1. GeP2Se6 (R3), at 300 K: r2SCAN+rVV10 cubic anharmonicity of the forces at classical thermal amplitudes as a percentage of the harmonic term 17, percent of heat-carrying phonon scattering due to four-phonon processes 8, coherence contribution to lattice thermal conductivity in percent 3
2. ZnSiF6 (No. 148), for T = 300 K: r2SCAN meta-GGA cubic anharmonicity of the forces at classical thermal amplitudes as a percentage of the harmonic term 14, percent of heat-carrying phonon scattering due to four-phonon processes 12, coherence contribution to lattice thermal conductivity in percent 5
3. Ca6ZrSe8 (No. 225), for T = 600 K: r2SCAN+rVV10 cubic anharmonicity of the forces at classical thermal amplitudes as a percentage of the harmonic term 26, percent of heat-carrying phonon scattering due to four-phonon processes 12, coherence contribution to lattice thermal conductivity in percent 16
4. Zn2GeTe4 (No. 121), for T = 600 K: r2SCAN+rVV10 cubic anharmonicity of the forces at classical thermal amplitudes as a percentage of the harmonic term 28, percent of heat-carrying phonon scattering due to four-phonon processes 17, coherence contribution to lattice thermal conductivity in percent 4
5. Sr2ZnAs2 (No. 36), for T = 600 K: r2SCAN+rVV10 cubic anharmonicity of the forces at classical thermal amplitudes as a percentage of the harmonic term 25, percent of heat-carrying phonon scattering due to four-phonon processes 16, coherence contribution to lattice thermal conductivity in percent 28
6. Ca2AlNbO6 (P21/c), at 600 K: r2SCAN meta-GGA cubic anharmonicity of the forces at classical thermal amplitudes as a percentage of the harmonic term 18, percent of heat-carrying phonon scattering due to four-phonon processes 12, coherence contribution to lattice thermal conductivity in percent 28
7. ZnCoF6 (No. 148), for T = 300 K: r2SCAN+U cubic anharmonicity of the forces at classical thermal amplitudes as a percentage of the harmonic term 18, percent of heat-carrying phonon scattering due to four-phonon processes 9, coherence contribution to lattice thermal conductivity in percent 5
8. Ca4RhO6 (No. 167), for T = 300 K: r2SCAN meta-GGA cubic anharmonicity of the forces at classical thermal amplitudes as a percentage of the harmonic term 14, percent of heat-carrying phonon scattering due to four-phonon processes 9, coherence contribution to lattice thermal conductivity in percent 12
9. MgTa2S4 (No. 44), for T = 600 K: r2SCAN meta-GGA cubic anharmonicity of the forces at classical thermal amplitudes as a percentage of the harmonic term 20, percent of heat-carrying phonon scattering due to four-phonon processes 10, coherence contribution to lattice thermal conductivity in percent 2
10. CeOCl (P4/nmm), at 600 K: r2SCAN+U cubic anharmonicity of the forces at classical thermal amplitudes as a percentage of the harmonic term 19, percent of heat-carrying phonon scattering due to four-phonon processes 14, coherence contribution to lattice thermal conductivity in percent 8
11. CuAs2O4 (P42/mbc), at 300 K: r2SCAN meta-GGA cubic anharmonicity of the forces at classical thermal amplitudes as a percentage of the harmonic term 16, percent of heat-carrying phonon scattering due to four-phonon processes 31, coherence contribution to lattice thermal conductivity in percent 16
12. defect chalcopyrite MnGa2Se4, for T = 300 K: r2SCAN meta-GGA cubic anharmonicity of the forces at classical thermal amplitudes as a percentage of the harmonic term 18, percent of heat-carrying phonon scattering due to four-phonon processes 8, coherence contribution to lattice thermal conductivity in percent 1
13. AgMg2InSe4 (No. 121), for T = 300 K: r2SCAN+rVV10 cubic anharmonicity of the forces at classical thermal amplitudes as a percentage of the harmonic term 23, percent of heat-carrying phonon scattering due to four-phonon processes 29, coherence contribution to lattice thermal conductivity in percent 5
14. Na2PdF4 (No. 14), for T = 300 K: r2SCAN meta-GGA cubic anharmonicity of the forces at classical thermal amplitudes as a percentage of the harmonic term 24, percent of heat-carrying phonon scattering due to four-phonon processes 12, coherence contribution to lattice thermal conductivity in percent 19
15. Bi2AlCrO6 (No. 146), for T = 600 K: r2SCAN+U cubic anharmonicity of the forces at classical thermal amplitudes as a percentage of the harmonic term 19, percent of heat-carrying phonon scattering due to four-phonon processes 21, coherence contribution to lattice thermal conductivity in percent 33
16. Mg2FeTeO6 (No. 1), for T = 600 K: r2SCAN+U cubic anharmonicity of the forces at classical thermal amplitudes as a percentage of the harmonic term 21, percent of heat-carrying phonon scattering due to four-phonon processes 8, coherence contribution to lattice thermal conductivity in percent 13
17. BaAuSeF (Cmme), at 300 K: r2SCAN meta-GGA cubic anharmonicity of the forces at classical thermal amplitudes as a percentage of the harmonic term 25, percent of heat-carrying phonon scattering due to four-phonon processes 20, coherence contribution to lattice thermal conductivity in percent 8
18. rhodonite (MnSiO3), for T = 300 K: r2SCAN+U cubic anharmonicity of the forces at classical thermal amplitudes as a percentage of the harmonic term 14, percent of heat-carrying phonon scattering due to four-phonon processes 11, coherence contribution to lattice thermal conductivity in percent 36
19. Sr2Mn2O5 (No. 55), for T = 600 K: r2SCAN+U cubic anharmonicity of the forces at classical thermal amplitudes as a percentage of the harmonic term 22, percent of heat-carrying phonon scattering due to four-phonon processes 13, coherence contribution to lattice thermal conductivity in percent 22
20. Ba4AlSbO8 (Cmmm), at 300 K: r2SCAN meta-GGA cubic anharmonicity of the forces at classical thermal amplitudes as a percentage of the harmonic term 15, percent of heat-carrying phonon scattering due to four-phonon processes 7, coherence contribution to lattice thermal conductivity in percent 7
21. CrTeS4 (No. 10), for T = 300 K: r2SCAN+rVV10 cubic anharmonicity of the forces at classical thermal amplitudes as a percentage of the harmonic term 15, percent of heat-carrying phonon scattering due to four-phonon processes 5, coherence contribution to lattice thermal conductivity in percent 1
22. Sr2GaGeN (No. 11), for T = 600 K: r2SCAN meta-GGA cubic anharmonicity of the forces at classical thermal amplitudes as a percentage of the harmonic term 26, percent of heat-carrying phonon scattering due to four-phonon processes 13, coherence contribution to lattice thermal conductivity in percent 9
23. MgFe(CO3)2 (No. 2), for T = 600 K: r2SCAN+U cubic anharmonicity of the forces at classical thermal amplitudes as a percentage of the harmonic term 18, percent of heat-carrying phonon scattering due to four-phonon processes 16, coherence contribution to lattice thermal conductivity in percent 12
24. Rb2MnCrS4 (No. 70), for T = 300 K: r2SCAN+rVV10 cubic anharmonicity of the forces at classical thermal amplitudes as a percentage of the harmonic term 21, percent of heat-carrying phonon scattering due to four-phonon processes 17, coherence contribution to lattice thermal conductivity in percent 14
25. AlVO4 (No. 2), for T = 600 K: r2SCAN meta-GGA cubic anharmonicity of the forces at classical thermal amplitudes as a percentage of the harmonic term 19, percent of heat-carrying phonon scattering due to four-phonon processes 12, coherence contribution to lattice thermal conductivity in percent 24
26. Ca3AlN3 (No. 64), for T = 300 K: r2SCAN meta-GGA cubic anharmonicity of the forces at classical thermal amplitudes as a percentage of the harmonic term 15, percent of heat-carrying phonon scattering due to four-phonon processes 7, coherence contribution to lattice thermal conductivity in percent 16
27. α′-AlH3, for T = 300 K: r2SCAN meta-GGA cubic anharmonicity of the forces at classical thermal amplitudes as a percentage of the harmonic term 19, percent of heat-carrying phonon scattering due to four-phonon processes 5, coherence contribution to lattice thermal conductivity in percent 1
28. Na2Cd3Br8 (C2/m), at 300 K: r2SCAN+rVV10 cubic anharmonicity of the forces at classical thermal amplitudes as a percentage of the harmonic term 29, percent of heat-carrying phonon scattering due to four-phonon processes 19, coherence contribution to lattice thermal conductivity in percent 30
29. xenotime TbPO4, for T = 300 K: r2SCAN meta-GGA cubic anharmonicity of the forces at classical thermal amplitudes as a percentage of the harmonic term 13, percent of heat-carrying phonon scattering due to four-phonon processes 5, coherence contribution to lattice thermal conductivity in percent 1
30. CsHoSiS4 (P212121), at 300 K: r2SCAN+rVV10 cubic anharmonicity of the forces at classical thermal amplitudes as a percentage of the harmonic term 17, percent of heat-carrying phonon scattering due to four-phonon processes 10, coherence contribution to lattice thermal conductivity in percent 10
31. CsGa3 (No. 119), for T = 300 K: r2SCAN meta-GGA cubic anharmonicity of the forces at classical thermal amplitudes as a percentage of the harmonic term 21, percent of heat-carrying phonon scattering due to four-phonon processes 7, coherence contribution to lattice thermal conductivity in percent 8
32. GdZnPO (No. 166), for T = 300 K: r2SCAN meta-GGA cubic anharmonicity of the forces at classical thermal amplitudes as a percentage of the harmonic term 17, percent of heat-carrying phonon scattering due to four-phonon processes 7, coherence contribution to lattice thermal conductivity in percent 2